Task: estimate the PET-OMAD-S (machine-learned potential) result for ordered W0.5Mo0.5Al5 [P312] (remark: without LO-TO splitting).
Answer: highest zone-center phonon 393 cm⁻¹

Q: What does optB86b-vdW give for HfZr4NbN6 [Cm] (+1.5% biaxial strain in the (001) plane)?
A: The density of states within about 0.4 eV of the Fermi level is 0.365 states/eV per atom.